Calculated properties

With r2SCAN+D4, we obtain for GeCN2 [R-3m] a smallest energy separation to the next band among states near the valence band maximum of 2.09 eV, a smallest principal effective mass of holes of 0.16 m0, a largest principal effective mass of holes of 1.09 m0 and a vertical energy spacing from the valence band edge to the next band below of 2.31 eV.